First-principles data

When the reaction between HF and Y(OH)$_{2}$(OY(OH)$_{2}$(H$_{2}$O))(H$_{2}$O) in water yielding YF(OH)$_{2}$(H$_{2}$O) and Y(OH)$_{3}$(H$_{2}$O) (in pure water, 1 M undissociated molecules, continuum solvation only) is calculated with PBE0-D3(BJ)/SMD//B3LYP-D4 (remark: checked against only a few measurements; the continuum hydrates HF too weakly), the Gibbs free energy of reaction at 25 °C is -22.9 kJ/mol. We ran DLPNO-CCSD(T)/CBS//B3LYP-D4 plus ωB97M-V/SMD solvation on the formation of SiF$_{3}$Cl and SiH$_{3}$(NH$_{2}$) from HCl and SiF$_{3}$(NHSiH$_{3}$) in aqueous solution (in pure water, 1 M undissociated molecules, continuum solvation only) (remark: checked against only a few measurements) and found that its Gibbs free energy of reaction at 25 °C is 1.8 kJ/mol. We ran ωB97M-V/SMD//B3LYP-D4 on the aqueous reaction HF + Sn(OH)3(OGa(OH)2(H2O)) → GaF(OH)2(H2O) + Sn(OH)4 (undissociated molecules at 1 mol/L in pure water, no explicit solvent) (remark: checked against only a few measurements; the continuum hydrates HF too weakly) and found that its Gibbs free energy of reaction at 25 °C is -43.5 kJ/mol and its electronic energy change of the reaction is -18.3 kJ/mol. We ran ωB97M-V/C-PCM//B3LYP-D4 on the reaction of Si(CH$_{3}$)$_{3}$(OSi(OH)$_{3}$) with H$_{2}$O$_{2}$ in water to form Si(CH$_{3}$)$_{3}$(OOH) and Si(OH)$_{4}$ (in pure water, 1 M undissociated molecules, continuum solvation only) (remark: checked against only a few measurements) and found that its Gibbs free energy of reaction at 25 °C is 18.8 kJ/mol. When the aqueous reaction H3PO4 + Si(OH)3(OSiF(OSi(OH)3)2) → SiF(OSi(OH)3)2(OP(O)(OH)2) + Si(OH)4 (in pure water, 1 M undissociated molecules, continuum solvation only) is calculated with ωB97M-V/C-PCM//B3LYP-D4 (remark: checked against only a few measurements), the Gibbs free energy of reaction at 25 °C is 3.2 kJ/mol. When the formation of CH$_{3}$COOH and Si(OH)$_{2}$(SiH$_{3}$)$_{2}$ from CH$_{3}$C(O)OOH and SiH(OH)(SiH$_{3}$)$_{2}$ in aqueous solution (in pure water, 1 M undissociated molecules, continuum solvation only) is calculated with ωB97M-V/C-PCM//B3LYP-D4 (remark: checked against only a few measurements), the Gibbs free energy of reaction at 25 °C is -430.1 kJ/mol. When the aqueous reaction HF + H4F2O3Si3 (SMILES F[Si]1(F)O[SiH2]O[SiH2]O1) → SiF3(OSiH2OSiH2OH) (undissociated molecules at 1 mol/L in pure water, no explicit solvent) is calculated with ωB97M-V/SMD//B3LYP-D4 (remark: checked against only a few measurements; the continuum hydrates HF too weakly), the Gibbs free energy of reaction at 25 °C is -10.3 kJ/mol and the electronic energy change of the reaction is -42.1 kJ/mol. We ran DLPNO-CCSD(T)/CBS//B3LYP-D4 plus ωB97M-V/SMD solvation on the aqueous-phase reaction with reactants H$_{3}$PO$_{4}$ + Ge(OH)$_{3}$(OGe(OH)$_{3}$) and products P(O)(OH)$_{2}$(OGe(OH)$_{3}$) + Ge(OH)$_{4}$ (in pure water, 1 M undissociated molecules, continuum solvation only) (remark: checked against only a few measurements) and found that its Gibbs free energy of reaction at 25 °C is -0.3 kJ/mol. We ran DLPNO-CCSD(T)/CBS//B3LYP-D4 plus ωB97M-V/SMD solvation on the formation of H$_{2}$ and GeF$_{2}$(OH)(SiH$_{3}$) from H$_{2}$O and GeHF$_{2}$(SiH$_{3}$) in aqueous solution (in pure water, 1 M undissociated molecules, continuum solvation only) (remark: checked against only a few measurements) and found that its Gibbs free energy of reaction at 25 °C is -23.1 kJ/mol. We ran PBE0-D3(BJ)/SMD//B3LYP-D4 on the aqueous reaction HF + Y(OH)2(OYCl2(H2O))(H2O) → YFCl2(H2O) + Y(OH)3(H2O) (undissociated molecules at 1 mol/L in pure water, no explicit solvent) (remark: checked against only a few measurements; the continuum hydrates HF too weakly) and found that its Gibbs free energy of reaction at 25 °C is -18.1 kJ/mol. When the formation of SiF(NH$_{2}$)$_{3}$ and SiH$_{3}$(OH) from HF and Si(NH$_{2}$)$_{3}$(OSiH$_{3}$) in aqueous solution (in pure water, 1 M undissociated molecules, continuum solvation only) is calculated with LC-ωPBE-D3(BJ)/SMD//B3LYP-D4 (remark: checked against only a few measurements; the continuum hydrates HF too weakly), the Gibbs free energy of reaction at 25 °C is -37.2 kJ/mol. We ran PBE0-D3(BJ)/SMD//B3LYP-D4 on the formation of Si(OH)$_{2}$(CH$_{3}$)(SiH$_{3}$) and H$_{2}$O from SiH(OH)(CH$_{3}$)(SiH$_{3}$) and H$_{2}$O$_{2}$ in aqueous solution (in pure water, 1 M undissociated molecules, continuum solvation only) (remark: checked against only a few measurements) and found that its Gibbs free energy of reaction at 25 °C is -434.5 kJ/mol. We ran LC-ωPBE-D3(BJ)/SMD//B3LYP-D4 on the formation of SiF$_{3}$(OH) and H$_{2}$ from SiHF$_{3}$ and H$_{2}$O in aqueous solution (in pure water, 1 M undissociated molecules, continuum solvation only) (remark: checked against only a few measurements) and found that its Gibbs free energy of reaction at 25 °C is -80.9 kJ/mol. We ran r2SCAN-D4/SMD//B3LYP-D4 on the aqueous reaction HF + SiH2(OH)(SiH2PH2) → SiH2F(OH) + SiH3(PH2) (undissociated molecules at 1 mol/L in pure water, no explicit solvent) (remark: checked against only a few measurements; the continuum hydrates HF too weakly) and found that its Gibbs free energy of reaction at 25 °C is -142.8 kJ/mol. When the formation of H$_{2}$SO$_{4}$ and Si(OH)$_{3}$(OCH$_{2}$SiH$_{3}$) from S(O)$_{2}$(OH)(OOH) and Si(OH)$_{3}$(CH$_{2}$SiH$_{3}$) in aqueous solution (in pure water, 1 M undissociated molecules, continuum solvation only) is calculated with PBE0-D3(BJ)/SMD//B3LYP-D4 (remark: checked against only a few measurements), the Gibbs free energy of reaction at 25 °C is -321.5 kJ/mol. When the formation of CH$_{3}$COOH and Si(OH)$_{2}$(SiH$_{3}$)(SnH$_{3}$) from CH$_{3}$C(O)OOH and SiH(OH)(SiH$_{3}$)(SnH$_{3}$) in aqueous solution (in pure water, 1 M undissociated molecules, continuum solvation only) is calculated with PBE0-D3(BJ)/SMD//B3LYP-D4 (remark: checked against only a few measurements), the Gibbs free energy of reaction at 25 °C is -424.5 kJ/mol. We ran r2SCAN-D4/SMD//B3LYP-D4 on the formation of NH$_{3}$ and SiCl(NH$_{2}$)$_{3}$ from HCl and Si(NH$_{2}$)$_{4}$ in aqueous solution (in pure water, 1 M undissociated molecules, continuum solvation only) (remark: checked against only a few measurements) and found that its Gibbs free energy of reaction at 25 °C is -58.8 kJ/mol. We ran ωB97M-V/C-PCM//B3LYP-D4 on the formation of GeH$_{4}$ and GeH$_{2}$(OH)(GeH$_{3}$) from H$_{2}$O and GeH$_{2}$(GeH$_{3}$)$_{2}$ in aqueous solution (in pure water, 1 M undissociated molecules, continuum solvation only) (remark: checked against only a few measurements) and found that its Gibbs free energy of reaction at 25 °C is 9.5 kJ/mol. When the formation of CH$_{3}$(NH$_{2}$) and Si(OH)$_{4}$ from Si(OH)$_{3}$(CH$_{2}$NH$_{2}$) and H$_{2}$O in aqueous solution (in pure water, 1 M undissociated molecules, continuum solvation only) is calculated with LC-ωPBE-D3(BJ)/SMD//B3LYP-D4 (remark: checked against only a few measurements), the Gibbs free energy of reaction at 25 °C is -113.5 kJ/mol. We ran r2SCAN-D4/SMD//B3LYP-D4 on the reaction in water with H$_{2}$O$_{2}$ and Si(OH)$_{3}$(N(SiH$_{3}$)$_{2}$) as reactants and Si(OH)$_{3}$(OOH) and SiH$_{3}$(NHSiH$_{3}$) as products (in pure water, 1 M undissociated molecules, continuum solvation only) (remark: checked against only a few measurements) and found that its Gibbs free energy of reaction at 25 °C is -21.3 kJ/mol. When the aqueous reaction H2O2 + Si(OH)3(OSi(OH)3) → Si(OH)3(OOH) + Si(OH)4 (undissociated molecules at 1 mol/L in pure water, no explicit solvent) is calculated with r2SCAN-D4/SMD//B3LYP-D4 (remark: checked against only a few measurements), the Gibbs free energy of reaction at 25 °C is 21.1 kJ/mol. We ran PBE0-D3(BJ)/SMD//B3LYP-D4 on the formation of SiH$_{3}$(CH$_{3}$) and Si(OH)$_{4}$ from H$_{2}$O and Si(OH)$_{3}$(CH$_{2}$SiH$_{3}$) in aqueous solution (in pure water, 1 M undissociated molecules, continuum solvation only) (remark: checked against only a few measurements) and found that its Gibbs free energy of reaction at 25 °C is -90.2 kJ/mol. When the aqueous reaction H2O + H8O12Si4 (SMILES O[Si]1(O)O[Si](O)(O)O[Si](O)(O)O[Si](O)(O)O1) → Si(OH)3(OSi(OH)2(OSi(OH)2(OSi(OH)3))) (undissociated molecules at 1 mol/L in pure water, no explicit solvent) is calculated with PBE0-D3(BJ)/SMD//B3LYP-D4 (remark: checked against only a few measurements), the Gibbs free energy of reaction at 25 °C is 13.9 kJ/mol. When SiF$_{2}$(OSiH$_{3}$)$_{2}$ + H$_{3}$PO$_{4}$ → SiF$_{2}$(OSiH$_{3}$)(OP(O)(OH)$_{2}$) + SiH$_{3}$(OH) in water (in pure water, 1 M undissociated molecules, continuum solvation only) is calculated with ωB97M-V/C-PCM//B3LYP-D4 (remark: checked against only a few measurements), the Gibbs free energy of reaction at 25 °C is 24.5 kJ/mol.